- C13H6F4O4Te in P212121: r²SCAN+D3(BJ) (remark: doubtful) electron effective mass 4.09 m_0
- Hf3Ta2WN6 in P3m1, -1.5% [11-20] uniaxial strain: DFT-r2SCAN a 3.005 Å, c-axis lattice parameter 16.85 Å, calculated density 14.83 g cm⁻³, average nearest-neighbor distance ⟨dNN⟩ 2.188 Å, shortest N nearest-neighbour distance 2.157 Å, maximum first-shell bond length around nitrogen 2.345 Å
- Co3CuInSn in P3m1: DFT-PBEsol E_f 0.08 eV atom⁻¹
- TiMn4In in F-43m: DFT-PBEsol (remark: without LO-TO splitting) top zone-centre optical mode 344 1/cm
- CsGeO6Cl in P312, -1.6% uniaxial strain along [11-20]: DFT-PBEsol (remark: doubtful) directional harmonic mean hole mass ⟨1/mh*⟩⁻¹ 4.956 m_0
- HfZr2Pd4As4 in Pm, +2.25% uniaxial strain along [001]: DFT-PBEsol volume per atom 17.8 Å³ per atom
- ordered Ti1.5Zr0.5BiP in P-6m2, at 10 gigapascals: DFT-HSE06 DOS near EF (about ±0.4 eV) 0.332 states/eV per atom
- ZrFeCo4 in F-43m, -1.2% (001) biaxial strain: DFT-PBEsol volume per atom 12.1 Å³ per atom
- Hf2Ni2Au in P4/mbm, -1% biaxial strain in the (100) plane: DFT-HSE06 DOS near EF (about ±0.2 eV) 0.333 states/eV per atom, elastic strain energy 3.255 meV/atom, average in-plane stress (tensile positive) -3.366 GPa
- FeRu5Sn6 in C2/m: SevenNet-l3i5 (machine-learned potential) K0 131 GPa
- Nb7Sn in I4/mmm, -1.2% (110) biaxial strain: DFT-PBEsol DOS near EF (about ±0.2 eV) 1.154 states/eV per atom, elastic strain energy 3.547 meV/atom, average in-plane stress (tensile positive) -2.495 GPa
- Sr2CuGaO3S in P4/nmm: DFT-PBEsol volume per atom 14.4 Å³ per atom
- NaCdF3 in R3c: DFT-r2SCAN volume per atom 14.2 Å³ per atom
- Ga2TaSbO8 in Cmmm, at 6 gigapascals: DFT-PBEsol theoretical direct band gap 1.775 eV
- CrPt2Cd in P4/mmm, +1.2% [110] uniaxial strain: DFT-r2SCAN magnetic moment 0.00 μB per atom
- Ba2Pt4GeSb3 in P-4m2, (110) plane strained biaxially by +2.4%, remaining dimensions unchanged: DFT-PBEsol elastic strain energy 16.04 meV/atom, average in-plane stress (tensile positive) 4.475 GPa
- BeP2 in P21/c, at 2.5 gigapascals: PBEsol0 theoretical band gap Eg 2.36 eV
- HfTa in Pm-3m, -0.75% (001) biaxial strain: r²SCAN-L DOS near EF (about ±0.2 eV) 1.894 states/eV per atom, ⟨vF⟩ 4.126 10⁵ m/s, elastic strain energy -2.095 meV/atom, average in-plane stress (tensile positive) 0.707 GPa
- Sc3TaCo4 in P4/mmm: MACE-MPA-0 (machine-learned potential) volume per atom 15.0 Å³ per atom
- La2Cu2S5 in P42/m: HSEsol volume per atom 21.5 Å³ per atom
- NbCu7 in Fm-3m: DFT (LDA) magnetic moment 0.11 μB per atom
- KRhSe2 in R-3m, ε = +2% along [0001], all other strain components zero: DFT-HSE06 electron effective mass 0.31 m_0
- cubic double perovskite Ba2BiTaO6, at 2.5 gigapascals: DFT-PBEsol directional harmonic mean hole mass ⟨1/mh*⟩⁻¹ 0.350 m_0
- Nb2Co3Pb in P63/mmc: DFT-PBE a 5.108 Å, c-axis lattice parameter 7.937 Å
- Tl2Ga2SeTe3 in Fmm2: LAK theoretical direct band gap 0.839 eV
- Sr2NiCuP2 in P-6m2: DFT-r2SCAN elastic stiffness coefficient c33 123.9 GPa, elastic stiffness coefficient c44 42.47 GPa, polycrystalline Poisson's ratio ν (Hill average) 0.248, polycrystalline longitudinal elastic wave velocity vl 5.377 km s⁻¹, polycrystalline shear wave velocity 3.110 km s⁻¹, elastic-constant Debye temperature TD 377.1 K
- Sr2CaIrSe6 in P21/c: DFT-PBEsol E_f -1.05 eV atom⁻¹
- Y3Ge7 in Cmmm, +2.4% (001) biaxial strain: DFT-PBEsol volume per atom 20.4 Å³ per atom
- ordered Cd0.75Hg0.25Se in Pmm2: PET-OMat-S (machine-learned potential) E_f -0.51 eV atom⁻¹
- SrLa2SnO6 in R-3: DFT-HSE06 electron effective mass 0.45 m_0
- Ca3Sc3Ge2TaO14 in P321: TM electron effective mass 0.50 m_0
- Cs2NaZnF6 in Fm-3m, (111) plane strained biaxially by +1%, remaining dimensions unchanged: r²SCAN+SOC (remark: doubtful: the average over energy may be far from the value at the Fermi level itself, and can even change the other way) DOS near EF (about ±0.2 eV) 0.924 states/eV per atom